DFT results

Task: estimate the SevenNet-l3i5 (machine-learned potential) result for Ba₂SrIn₄O₉ (R32, #155).
Answer: bulk modulus K 105 GPa

Q: What does DFT (r2SCAN) give for SnMo₂CGe₂ (I4̄m2, #119)?
A: The bulk modulus K is 93 GPa.

Task: estimate the HSE06+D3(BJ) result for HfSn₃S₃Se₅ (P3m1, #156).
Answer: bulk modulus K 42 GPa

Q: What does DFT-PBEsol give for NaGaSTe (Cc, #9)?
A: The bulk modulus K is 28 GPa.

Task: estimate the DFT-PBEsol result for Y₂Ni₈SnGe (Immm, #71).
Answer: bulk modulus K 157 GPa

Task: estimate the DFT-PBEsol result for Ga₄BSb₅ (I4̄m2, #119).
Answer: bulk modulus K 58 GPa

Task: estimate the PET-OMAD-S (machine-learned potential) result for Sc₆Sn₂N (Fm3̄m, #225).
Answer: bulk modulus K 82 GPa

Q: What does hybrid DFT (HSE06) give for Y₂AgCu (P4/mmm, #123)?
A: The bulk modulus K is 67 GPa.

Task: estimate the DFT-PBEsol result for Y2HfNiCu2Al3 (Amm2).
Answer: bulk modulus K 106 GPa

Task: estimate the PET-MAD-S 1.6 (machine-learned potential) result for Ra₄TeSeF₄ (Cmmm, #65).
Answer: bulk modulus K 29 GPa

Q: What does DFT-PBEsol give for TaV₃Rh₄ (I4/mmm, #139)?
A: The bulk modulus K is 257 GPa.

Task: estimate the MACE-MPA-0 (machine-learned potential) result for Zr₃Ti₂NbN₆ (P3m1, #156).
Answer: bulk modulus K 263 GPa

Q: What does rVV10 give for Rh₄S₃OCl₄ (P3m1, #156)?
A: The bulk modulus K is 43 GPa.

Q: What does MACE-MPA-0 (machine-learned potential) give for BiSb₃Ge₂O₁₀ (P1, #1)?
A: The bulk modulus K is 35 GPa.

Task: estimate the SevenNet-l3i5+D3(BJ) (machine-learned potential) result for Cd2SnO4 (C2/m).
Answer: bulk modulus K 97 GPa

Task: estimate the PET-OMat-S (machine-learned potential) result for PtCd₅ (P6̄m2, #187).
Answer: bulk modulus K 52 GPa